{"formula": "LiSr₂ReO₆", "sg": "I4/m", "case": "gap: own, wavelength: 2000, pitch: 900, height: 1000", "xc": "r²SCAN+rVV10, with independent particles", "film's refractive index n at 2000 nm": 2.39, "film's extinction coefficient k at 2000 nm": 0.00}
{"formula": "SrReN3", "sg": "C2/c", "case": "gap: own, wavelength: 2000, pitch: 900, height: 1000", "xc": "r²SCAN+rVV10, with independent particles", "film's refractive index n at 2000 nm": 2.63, "film's extinction coefficient k at 2000 nm": 0.00}